The (100) surface plane of tetragonal MoNb5Ti2 (I4/mmm) (11.4 Å film) was studied in SOGGA, where its DOS near EF (about ±0.2 eV) equals 1.573 states/eV per atom.
Within WC, the (001) surface plane of tetragonal Zr4YN4 (I4/m) (4.5 Å film) is found to have a DOS near EF (about ±0.2 eV) of 0.385 states/eV per atom.
Within PBEsol, the (0001) surface plane of hexagonal PtFe3 (P63/mmc) (10.6 Å film) is found to have a DOS near EF (about ±0.2 eV) of 1.207 states/eV per atom and a highest spin moment of any atom of 2.832 Bohr magnetons.
Within WC, a film with its surfaces parallel to the (11-20) planes of AgBa2Si (about 9 Å thick (on the ordered crystal's own axes), with Au for the outermost Ag) is found to have a DOS near EF (about ±0.2 eV) of 0.747 states/eV per atom.
Within r2SCAN, the (100) surface plane of monoclinic Sn3Pt7 (C2/m) (22.8 Å film) is found to have a DOS near EF (about ±0.2 eV) of 0.278 states/eV per atom.
Within optPBE-vdW, the (100) surface plane of tetragonal GaIr2Ti (I4/mmm) (6.1 Å film) is found to have a DOS near EF (about ±0.2 eV) of 0.909 states/eV per atom.
Within LDA, tetragonal NiSe (P42/mnm) is found to have a DOS near EF (about ±0.2 eV) of 0.757 states/eV per atom.
The (110) surface plane of CrB-type YGe (15.8 Å film) was studied in r2SCAN+D3(BJ), where its DOS near EF (about ±0.2 eV) equals 0.590 states/eV per atom.
Within PBEsol, tetragonal Cu5Ag2 (I4/mmm) is found to have a DOS near EF (about ±0.2 eV) of 0.296 states/eV per atom.
A film with its surfaces parallel to the (10-10) planes of CuSe2 (about 10 Å thick) was studied in PBEsol, where its DOS near EF (about ±0.2 eV) equals 0.547 states/eV per atom.
Within WC, the (101) surface plane of tetragonal ZnSr4 (I4/m) (11.2 Å film) is found to have a DOS near EF (about ±0.2 eV) of 1.089 states/eV per atom.
Within MS-B86bl, a film with its surfaces parallel to the (001) planes of VNb2C2 (about 11 Å thick (on the ordered crystal's own axes)) is found to have a DOS near EF (about ±0.2 eV) of 0.599 states/eV per atom.
Within HISS, tetragonal RuYSi (P4/nmm) is found to have a DOS near EF (about ±0.2 eV) of 0.463 states/eV per atom.
Within HSE06, the (11-20) surface plane of hexagonal GaPt2Mg4Ge (P-6m2) (4.4 Å film) is found to have a DOS near EF (about ±0.2 eV) of 0.457 states/eV per atom.
The (110) surface plane of monoclinic Ni3Pt2B2 (C2/m) (8.4 Å film) was studied in HSE06, where its DOS near EF (about ±0.2 eV) equals 0.345 states/eV per atom.
rhombohedral AlZnAg2Y4 (R-3m) was studied in r2SCAN, where its DOS near EF (about ±0.2 eV) equals 0.686 states/eV per atom.